Calculated properties

Formula	Symmetry	Method	Remark	E$_f$ [eV atom⁻¹]
CuSbSe	Pnma	HSE	-	-0.2
Ba2YZrO6	C2/m	GGA-PBEsol	-	-3.1
Ga$_3$PtLa	I4mm	AM05	-	-0.8
AlZn$_2$Au	I$\bar{4}$m2	GGA-PBEsol	-	-0.1
Pt$_2$Hf$_2$Mg	Immm	revTPSS	-	-0.7
GaCoMg	I4mm	optB88-vdW	doubtful: it includes the strain energy of another functional's geometry	-0.1
Ga$_2$In$_2$STe$_2$Se	Pm	r²SCAN+D3(BJ)	-	-0.5
Al$_5$TaTi$_2$	Pmmm	PET-OMAD-S (machine-learned potential)	-	-0.4
Pd$_2$In$_5$Sr	Immm	GGA-PBEsol	-	-0.5
AgAuCl$_6$	P312	r²SCAN-L	-	-0.3
Zn2SnO4	I-42m	vdW-DF	-	-1.6
Ir$_4$NbTa$_3$La$_2$	C222	GGA-PBEsol	-	-0.5
hR24-WB$_3$	-	HSE	-	-0.3
Mg$_4$Ca$_2$SSe$_5$	P$\bar{1}$	PET-OMat-S+D3(BJ) (machine-learned potential)	-	-1.6
PtTiS$_3$Se	P3m1	SevenNet-0 (machine-learned potential)	doubtful: it includes the strain energy of another functional's geometry	-0.7
CdMg3Se2STe	Cm	LAK	doubtful: it includes the strain energy of another functional's geometry	-1.2